First-principles data

When orthorhombic SrV₂O₅ (space group #59) is calculated with HSE06 (remark: without scattering by spins), the lattice thermal conductivity along a at 300 K by the Boltzmann equation in HSE06 is 8.66 W/(m K), the lattice thermal conductivity along b at 300 K by the Boltzmann equation in HSE06 is 6.46 W/(m K), the lattice thermal conductivity along c at 300 K by the Boltzmann equation in HSE06 is 4.09 W/(m K), the mean lattice thermal conductivity with one isotope of each element at 300 K by the Boltzmann equation in HSE06 is 6.43 W/(m K) and the lattice thermal conductivity in its best direction at 300 K by the Boltzmann equation in HSE06 is 8.66 W/(m K).

When tetragonal lithium indium diselenide (space group #141) is calculated with r²SCAN+rVV10, the volume is 21.6 Å³/atom.

We ran Meep, on r²SCAN with the gap of HSE06 on chalcopyrite copper aluminum disulfide (gap: HSE06, wavelength: 193, period: 100, width: 30, height: 150) and found that its wire-grid extinction ratio at 193 nm is 39.2 dB and its wire-grid transmittance at 193 nm is 27 %.

We ran r2SCAN on the (10-12) surface of TiVC2 (space group P63/mmc) and found that its surface energy is 2.30 J/m2.

When the (100) monoclinic Cs₂Hf₇O₁₅ surface (space group #12) is calculated with r2SCAN, the surface energy is 0.64 J/m2.

When monoclinic Pb₃Ga₄Al₆HfO₂₀ (space group #12) is calculated with r2SCAN, the volume is 12.7 Å³/atom.

We ran r2SCAN on BiReO4 (space group Cmcm) and found that its magnetic moment is 0.00 μB/atom.

We ran HSE06 on hexagonal TlSr₆Ag₃Te₁₄ (space group #193) and found that its calculated band gap is 1.16 eV.

We ran Boltzmann equation in PET-MAD, on a structure that the potential relaxed and DFT didn't on rhombohedral yttrium scandate (space group #148) (temperature: 300, grain: 20) and found that its mean lattice thermal conductivity at 300 K by the Boltzmann equation in a learned potential is 9.72 W/(m K), its lattice thermal conductivity in its best direction at 300 K by the Boltzmann equation in a learned potential is 9.80 W/(m K), its lattice thermal conductivity in its worst direction at 300 K by the Boltzmann equation in a learned potential is 9.68 W/(m K), its ratio of the best direction's lattice thermal conductivity to the worst's at 300 K by the Boltzmann equation in a learned potential is 1.01, its mean lattice thermal conductivity with one isotope of each element at 300 K by the Boltzmann equation in a learned potential is 9.73 W/(m K) and its mean width of the phonons, as a share of their frequency, at 300 K by the Boltzmann equation in a learned potential is 1.72 %. Experiment gives YScO3 (cubic sesquioxide, Ia-3) a thermal conductivity of 4.1 W/(m K) (single crystal, undoped).

When the (121) tetragonal Cu₂HgSnTe₄ surface (space group #82) is calculated with r²SCAN+rVV10, the surface energy is 0.49 J/m2.

We ran PBEsol on KPo4Te3 (space group Pm-3m) and found that its shear modulus is 10 GPa and its Young's modulus is 27 GPa.

We ran HSE06 on triclinic GeSb₄SiO₇(BO₃)₂ (space group #1) and found that its volume is 22.2 Å³/atom.

We ran r2SCAN on triclinic Y₇Ac₈ScO₂₄ (space group #2) and found that its formation energy is -3.75 eV/atom.

We ran r2SCAN on tetragonal MnRuAl₃ (space group #107) and found that its density is 5.71 g/cm³, its cohesive energy is 4.56 eV/atom and its states at Fermi level is 0.379 per eV per atom.

When monoclinic Se₅S (space group #5) is calculated with r²SCAN+D4, the formation energy is 0.02 eV/atom.

When orthorhombic ZnMn₂WN₄ (space group #31) is calculated with r2SCAN, the shear modulus is 49 GPa and the Young's modulus is 132 GPa.

When cubic tin dioxide (space group #227) is calculated with HSE06, the calculated band gap is 3.57 eV. In experiments on SnO2 (P42/mnm), the band gap is 3.6 eV (bulk).

When hexagonal Cr₃N (space group #182) is calculated with PBEsol, the density is 7.14 g/cm³, the energy above competing phases is 28 meV/atom and the states at Fermi level is 0.90 per eV per atom.

We ran r2SCAN on orthorhombic MnCo₃ (space group #63) and found that its density is 8.34 g/cm³, its energy above competing phases is 13 meV/atom, its cohesive energy is 4.46 eV/atom and its states at Fermi level is 0.61 per eV per atom.

We ran HSE06 on tetragonal Ba₂Gd₂O₅ (space group #99) and found that its calculated band gap is 3.90 eV.

We ran r2SCAN on rhombohedral CsHo₂Te₃ (space group #160) and found that its density is 6.63 g/cm³, its energy above competing phases is 19 meV/atom and its states at Fermi level is 0.27 per eV per atom.

When monoclinic Mg₂NiIrO₆ (space group #14) is calculated with r2SCAN, the bulk modulus is 157 GPa.

When trigonal sodium sulfite (space group #147) is calculated with optB86b-vdW, the formation energy is -1.79 eV/atom. Experiment gives Na2SO3 (P-3) a formation enthalpy of -1.9015 eV/atom (298 K).

When OF2 (space group Aea2) is calculated with BSE on r²SCAN, the linear dichroism of the F K edge is 4.06 Mb and the depth of the F K edge's first peak under the conduction band by the Bethe-Salpeter equation is 9.0 eV.

We ran at 0 K, r²SCAN+rVV10 on trigonal V₂Mo₃O₁₄ (space group #143) and found that its largest clamped Pockels coefficient r is 27.51 pm/V, its largest clamped n³r is 286.2 pm/V and its clamped n³r over the permittivity along the field in the best direction is 11.80 pm/V.

We ran r2SCAN on orthorhombic CaLaAgSeS₂ (space group #62) and found that its calculated band gap is 1.69 eV.

We ran PBEsol on hexagonal potassium magnesium phosphate (space group #173) and found that its largest longitudinal piezoelectric stress coefficient is 0.63 C/m², its largest longitudinal piezoelectric strain coefficient is 11.9 pC/N, its largest longitudinal piezoelectric voltage coefficient is 169.1 mV m/N, its largest piezoelectric shear coefficient is 11.1 pC/N, its hydrostatic piezoelectric coefficient is 8.2 pC/N and its largest coupling of a longitudinal thickness vibration is 9.6 %.

When orthorhombic U₈VMo₂Tc (space group #47) is calculated with LDA, the volume is 16.9 Å³/atom.

We ran r2SCAN on the (110) cubic cadmium selenide surface (space group #216) and found that its ionization potential is 5.96 eV. In experiments on CdSe (phase not stated), the ionisation energy is 6.62 eV (single crystal, (110) face, 1x1 surface).

We ran Boltzmann equation in r²SCAN, with Se's mass set to 32.1 on zinc-blende magnesium selenide (space group #216) (temperature: 300, grain: 20, mass of: Se, mass: 32.1) and found that its mean lattice thermal conductivity in grains of 20 nm at 300 K by the Boltzmann equation in r2SCAN, with one element's mass changed is 7.32 W/(m K).

When orthorhombic Sc₈O₅N (space group #47) is calculated with r2SCAN, the density is 4.18 g/cm³, the energy above competing phases is 45 meV/atom and the states at Fermi level is 0.41 per eV per atom.

When rhombohedral Cr₂Co₂Rh₂Ga₇ (space group #166) is calculated with r2SCAN, the magnetic moment is 0.00 μB/atom.